With r2SCAN+rVV10, we obtain for adsorbed Pd cluster of size n = 5 on Ir(111) (unreacted with the surface) (remark: this method missed its lab check) an E_upright/heaped − E_flat of 1.22 eV. With r2SCAN+rVV10, we obtain for the Mo/o-ZrO₂/Mo stack in short circuit ((001)-oriented Pca2_1 film, (110)-oriented metal) (8 cation planes thick, bcc Mo strained to fit the film, abrupt single-domain model, polarization counted from cubic fluorite, with 1/2 H added for each outermost cation at its top interface, polarized toward the top interface, planes counted from the interface that the polarization points away from) (remark: not checked against measurements) a layer-projected DOS at the Fermi energy, cation layer 7 of 0.0081 per eV per cation and a layer-projected DOS at the Fermi energy, cation layer 8 of 0.15 per eV per cation. Calculations on the first transition state in the aqueous cleavage of the Si-C bond of SiF3-C2H5 (a cluster model of a low-k film, as made or after a plasma) by acid hydrolysis with H3O⁺ (3 further explicit waters, etchant at 1 mol/L, associative path; at this point: Si-O forms) with B3LYP-D4/C-PCM yield a distance between the central Si and the leaving C of 1.849 Å, an imaginary frequency (absolute value) of 132 cm⁻¹, a forming Si–O bond distance of 2.249 Å and an attack angle relative to the bond to the leaving group of 84 °. Calculations on interstitial Cl in MgZnSe2 in P-4m2 (an ordered alloy) with r2SCAN+rVV10 (remark: the guest may have taken a host atom's site) yield a Cl–Mg nearest-neighbour bond length for charge +1 of 2.48 Å. Calculations on free-standing 2H-WSe₂ monolayer with an adsorbed Re atom with rev-vdW-DF2 yield a lowest-energy charge state for a mid-gap Fermi level of 0.00 e. Calculations on a C atom (bonded to 3 H and C; 2.1 Å above the adsorbate-free surface's top heavy atom; one of 2 alike) of intact adsorbed AlEt3 on clean monoclinic HfO₂(001) surface (adsorbate coverage of 0.95 per nm²) with PBEsol ΔSCF on r2SCAN+rVV10 geometries (remark: its lab check passed, but had no case like this; the surface is metastable, as it has a lower form; at best metastable, as a reacted form is lower) yield a C 1s binding energy (referenced to the vacuum level of the adsorbate-free surface, calibrated to one measured line) of 289.74 eV. Calculations on an Co atom inserted into amorphous GeS₂ (lowest-energy site per supercell, averaged over supercells) with HSE06 on r2SCAN geometries (remark: not checked against measurements; a learned potential made the glass; the guest binds to a flaw of the glass in some cells) yield a transition level ε(0/1-) measured from the VBM of 1.66 eV. Calculations on mode I cleavage on (101̄0) in Si in P6₃/mmc, no. 194 (2H diamond-type polytype, separated between layers 2.21 Å apart) with r²SCAN (remark: on a k-mesh that may miss the band edges) yield a calculated Eg (rigid opening δ = 1.4 Å) of 0.00 eV, a calculated Eg (rigid opening δ = 1.9 Å) of 0.00 eV, a calculated Eg (rigid opening δ = 2.6 Å) of 0.00 eV and a calculated Eg (rigid opening δ = 3.6 Å) of 0.00 eV. With LDA + Kubo-Greenwood on PBEsol geometries, we obtain for a random distribution of Ti on the Mo sublattice of Mo in Im3̄m, no. 229 (c = 12.0/100 per lattice site, no phonons, direction-averaged) a residual electrical resistivity of 8.7 uOhm cm and a ratio of residual resistivity ρ0 to defect content of 0.72 μΩ cm per % of sites. Calculations on a silicon vacancy close to the interface between a SiO₂ overlayer and 4H-SiC(112̄0) (depth 0.7 Å on the 4H-SiC side of interface 2, 3C+1O coordination) with HSE06 (remark: one site in one model; a metastable level; the defect moves or rebonds away from this site; includes a wider rearrangement of the stack; its rebonding leaves an atom further out short of a bond; a broken-symmetry spin state; this method missed its lab check) yield a fixed-geometry 0 → -1 level above the valence-band edge of 4H-SiC of 2.16 eV, a reorganisation energy released in charge state -1 after vertical charge transition from 0 of 0.48 eV, a fixed-geometry -1 → 0 level above the valence-band edge of 4H-SiC of 1.18 eV, a reorganisation energy released in charge state 0 after vertical charge transition from -1 of 0.50 eV and a mass-weighted structural difference between the equilibrium geometries in charge states 0 and -1 of 1.3 amu^½ Å. Calculations on an ordered monolayer of the sulfonic acid C4H10O3S (R-SO3H → RSO3* + ½ H2, R = butyl) on bare TiN(100) (4.48 molecules per nm², 2 per cell) with optB88-vdW on rev-vdW-DF2 geometries (remark: not checked against measurements) yield an energy change per molecule on reaction of the gas with the uncoated surface (negative if energy is released) of -3.20 eV. Calculations on B-O bond cleavage in B(OH)₂-OSi(OH)₃ (a borosilicate glass cluster model) by F⁻ in aqueous solution (2 additional explicit water molecules, 1 M etchant, associative mechanism) with ωB97M-V/SMD//B3LYP-D4 (remark: this method missed its lab check) yield a free energy of activation ΔG_act (25 °C, max. rise from reactants or any prior minimum) of 71.1 kJ mol⁻¹, a log10(k_Eyring/s⁻¹) per bond at 25 °C with 1 mol/L etchant of 0.3 and a base-10 logarithm of the second-order rate constant per bond in L/(mol·s) from the Eyring equation at 25 °C and infinite dilution of 2.8.